Simulation summary

Sr2Pt4NiGe3 [P-4m2], neutral Ni-on-Pt antisite (site 3 of 3), 30-atom cell by HSE06 => density of states within about 0.4 eV of the Fermi level 0.483 states/eV per atom
Fe3CoNi8 [Cmmm], neutral Fe-on-Ni antisite (site 1 of 3), 24-atom cell by r2SCAN => density of states within about 0.4 eV of the Fermi level 0.557 states/eV per atom, spin polarisation near the Fermi level -51.21 %, net spin moment of the cell 34.88 μB, largest spin moment on one atom 3.135 μB
NiPtAl [Pnma] by r²SCAN+rVV10 => density of states within about 0.4 eV of the Fermi level 0.549 states/eV per atom
Ca3Pd2In3Ge [P31m] by PBEsol => density of states within about 0.4 eV of the Fermi level 0.414 states/eV per atom